Computed values

Formula; Symmetry; Case; Functional; E_vac − E_F [eV]
Hf2Ta2CN3; P-3m1; (11-20) surface, 4.6 Å slab; PBEsol; 4.0